{"compound": "Co3RhPd intermetallic", "space_group": "Cmcm", "method": "r²SCAN", "3d-projected electron count per Co site in the occupied bands": 7.7, "occupied Co 3d band center relative to the Fermi level [eV]": -2.86, "4d-projected electron count per Rh site in the occupied bands": 8.4, "occupied Rh 4d band center relative to the Fermi level [eV]": -2.81, "4d-projected electron count per Pd site in the occupied bands": 9.3, "occupied Pd 4d band center relative to the Fermi level [eV]": -3.32}
{"compound": "Ba2SrGa2As4 (barium strontium gallium arsenide)", "space_group": "C2/m", "method": "r2SCAN+rVV10", "5p-projected electron count per Ba site in the occupied bands": 6.0, "mean energy of the filled barium 5p states measured from the valence band edge [eV]": -13.75, "4s-projected electron count per Ga site in the occupied bands": 1.1, "mean energy of the filled gallium 4s states measured from the valence band edge [eV]": -7.07, "4p-projected electron count per Ga site in the occupied bands": 1.9, "4s-projected electron count per As site in the occupied bands": 1.7}
{"compound": "LuPdGa intermetallic", "space_group": "Pnma", "method": "r²SCAN", "4s-projected electron count per Ga site in the occupied bands": 1.1, "occupied Ga 4s band center relative to the Fermi level [eV]": -6.76, "4p-projected electron count per Ga site in the occupied bands": 2.4, "occupied Ga 4p band center relative to the Fermi level [eV]": -2.68}
{"compound": "CeCdAsN", "space_group": "P4/nmm", "method": "r²SCAN", "4s-projected electron count per As site in the occupied bands": 1.8, "mean energy of the filled arsenic 4s states measured from the valence band edge [eV]": -10.75, "4p-projected electron count per As site in the occupied bands": 4.2, "mean energy of the filled arsenic 4p states measured from the valence band edge [eV]": -2.55, "2p-projected electron count per N site in the occupied bands": 3.7, "mean energy of the filled nitrogen 2p states measured from the valence band edge [eV]": -2.67}
{"compound": "cubic Laves phase Ir2La", "method": "r²SCAN", "5d-projected electron count per La site in the occupied bands": 2.2, "occupied La 5d band center relative to the Fermi level [eV]": -3.09, "4f-projected electron count per La site in the occupied bands": 0.3, "occupied La 4f band center relative to the Fermi level [eV]": -2.02, "5d-projected electron count per Ir site in the occupied bands": 7.9, "occupied Ir 5d band center relative to the Fermi level [eV]": -2.71}
{"compound": "Te6O11Br2", "space_group": "Cmcm", "method": "r2SCAN+rVV10", "5s-projected electron count per Te site in the occupied bands": 1.5, "mean energy of the filled tellurium 5s states measured from the valence band edge [eV]": -8.56, "5p-projected electron count per Te site in the occupied bands": 1.8, "mean energy of the filled tellurium 5p states measured from the valence band edge [eV]": -4.74, "4p-projected electron count per Br site in the occupied bands": 5.5, "mean energy of the filled bromine 4p states measured from the valence band edge [eV]": -1.04}
{"compound": "Hf2Zr", "space_group": "I4/mmm", "method": "r²SCAN", "5d-projected electron count per Hf site in the occupied bands": 3.0, "occupied Hf 5d band center relative to the Fermi level [eV]": -1.52, "4d-projected electron count per Zr site in the occupied bands": 3.1, "occupied Zr 4d band center relative to the Fermi level [eV]": -1.39}
{"compound": "ScRu2Si (scandium ruthenium silicide)", "space_group": "P4/mmm", "method": "r²SCAN", "3d-projected electron count per Sc site in the occupied bands": 1.9, "occupied Sc 3d band center relative to the Fermi level [eV]": -2.57, "4d-projected electron count per Ru site in the occupied bands": 7.5, "occupied Ru 4d band center relative to the Fermi level [eV]": -2.22, "3p-projected electron count per Si site in the occupied bands": 2.7, "occupied Si 3p band center relative to the Fermi level [eV]": -3.89}
{"compound": "TbAl intermetallic", "space_group": "Pbcm", "method": "r²SCAN", "5d-projected electron count per Tb site in the occupied bands": 2.2, "occupied Tb 5d band center relative to the Fermi level [eV]": -1.65, "3p-projected electron count per Al site in the occupied bands": 2.3, "occupied Al 3p band center relative to the Fermi level [eV]": -2.28}
{"compound": "Y3PdGe2 (yttrium palladium germanide)", "space_group": "Pnma", "method": "r²SCAN", "4p-projected electron count per Ge site in the occupied bands": 3.3, "occupied Ge 4p band center relative to the Fermi level [eV]": -2.26}
{"compound": "ZnN2H6Se4", "space_group": "P21", "method": "r2SCAN+rVV10", "4p-projected electron count per Se site in the occupied bands": 4.2, "mean energy of the filled selenium 4p states measured from the valence band edge [eV]": -2.36}
{"compound": "GdPd2Ge (gadolinium palladium germanide)", "space_group": "Pnma", "method": "r²SCAN", "4s-projected electron count per Ge site in the occupied bands": 1.3, "occupied Ge 4s band center relative to the Fermi level [eV]": -9.36, "4p-projected electron count per Ge site in the occupied bands": 3.0, "occupied Ge 4p band center relative to the Fermi level [eV]": -3.44}
{"compound": "Mg14TiVO16", "space_group": "P4/mmm", "method": "r2SCAN+U", "3d-projected electron count per Ti site in the occupied bands": 2.6, "mean energy of the filled titanium 3d states measured from the valence band edge [eV]": -1.89, "3d-projected electron count per V site in the occupied bands": 3.6, "mean energy of the filled vanadium 3d states measured from the valence band edge [eV]": -2.10, "2p-projected electron count per O site in the occupied bands": 5.5, "mean energy of the filled oxygen 2p states measured from the valence band edge [eV]": -5.97}
{"compound": "Cs5AgSb2", "space_group": "R-3m", "method": "r2SCAN+rVV10", "5p-projected electron count per Cs site in the occupied bands": 6.0, "mean energy of the filled cesium 5p states measured from the valence band edge [eV]": -9.99, "4d-projected electron count per Ag site in the occupied bands": 9.9, "mean energy of the filled silver 4d states measured from the valence band edge [eV]": -4.12, "5s-projected electron count per Sb site in the occupied bands": 1.8, "mean energy of the filled antimony 5s states measured from the valence band edge [eV]": -7.76}
{"compound": "CuBa2Si2O7", "space_group": "P-421m", "method": "r²SCAN", "2p-projected electron count per O site in the occupied bands": 5.3, "mean energy of the filled oxygen 2p states measured from the valence band edge [eV]": -2.90}
{"compound": "Cs2CeI4Cl2", "space_group": "C2/m", "method": "r2SCAN+rVV10", "5p-projected electron count per Cs site in the occupied bands": 6.0, "mean energy of the filled cesium 5p states measured from the valence band edge [eV]": -7.11, "5d-projected electron count per Ce site in the occupied bands": 2.1, "4f-projected electron count per Ce site in the occupied bands": 1.0, "mean energy of the filled cerium 4f states measured from the valence band edge [eV]": -0.90, "5p-projected electron count per I site in the occupied bands": 5.4}
{"compound": "Ca3ReO6 (calcium rhenium oxide)", "space_group": "P21/c", "method": "r²SCAN", "5d-projected electron count per Re site in the occupied bands": 4.0, "mean energy of the filled rhenium 5d states measured from the valence band edge [eV]": -6.26, "2p-projected electron count per O site in the occupied bands": 5.1, "mean energy of the filled oxygen 2p states measured from the valence band edge [eV]": -4.32}
{"compound": "BeTe", "space_group": "F-43m", "method": "r²SCAN", "5s-projected electron count per Te site in the occupied bands": 1.4, "mean energy of the filled tellurium 5s states measured from the valence band edge [eV]": -11.20, "5p-projected electron count per Te site in the occupied bands": 4.1, "mean energy of the filled tellurium 5p states measured from the valence band edge [eV]": -2.83}
{"compound": "C15H16ClCuN3O2", "space_group": "P-1", "method": "r2SCAN+rVV10", "2p-projected electron count per C site in the occupied bands": 2.7, "mean energy of the filled carbon 2p states measured from the valence band edge [eV]": -5.28, "2p-projected electron count per O site in the occupied bands": 4.6, "mean energy of the filled oxygen 2p states measured from the valence band edge [eV]": -4.17, "3p-projected electron count per Cl site in the occupied bands": 5.7, "mean energy of the filled chlorine 3p states measured from the valence band edge [eV]": -1.86}
{"compound": "Tl3Mg2PaSe6 (thallium magnesium protactinium selenide)", "space_group": "C2/m", "method": "r2SCAN+rVV10", "4p-projected electron count per Se site in the occupied bands": 4.7, "mean energy of the filled selenium 4p states measured from the valence band edge [eV]": -2.12}
{"compound": "HfTaMoO6 (hafnium tantalum molybdenum oxide)", "space_group": "P-31c", "method": "r2SCAN+U", "2p-projected electron count per O site in the occupied bands": 4.9, "mean energy of the filled oxygen 2p states measured from the valence band edge [eV]": -3.44}
{"compound": "CsRe(CN)3", "space_group": "Fm-3m", "method": "r²SCAN", "5p-projected electron count per Cs site in the occupied bands": 6.0, "occupied Cs 5p band center relative to the Fermi level [eV]": -9.54, "5d-projected electron count per Re site in the occupied bands": 5.5, "occupied Re 5d band center relative to the Fermi level [eV]": -3.79, "2p-projected electron count per C site in the occupied bands": 2.6, "occupied C 2p band center relative to the Fermi level [eV]": -5.53}
{"compound": "Pt5AgZn4", "space_group": "P4/mmm", "method": "r²SCAN", "5d-projected electron count per Pt site in the occupied bands": 9.3, "occupied Pt 5d band center relative to the Fermi level [eV]": -3.13, "4d-projected electron count per Ag site in the occupied bands": 9.8, "occupied Ag 4d band center relative to the Fermi level [eV]": -4.28, "3d-projected electron count per Zn site in the occupied bands": 10, "occupied Zn 3d band center relative to the Fermi level [eV]": -7.31}
{"compound": "C10H22O2Sn", "space_group": "P-1", "method": "r2SCAN+rVV10", "5s-projected electron count per Sn site in the occupied bands": 1.7, "mean energy of the filled tin 5s states measured from the valence band edge [eV]": -4.08, "5p-projected electron count per Sn site in the occupied bands": 1.2, "mean energy of the filled tin 5p states measured from the valence band edge [eV]": -2.88, "1s-projected electron count per H site in the occupied bands": 0.6, "mean energy of the filled hydrogen 1s states measured from the valence band edge [eV]": -4.99}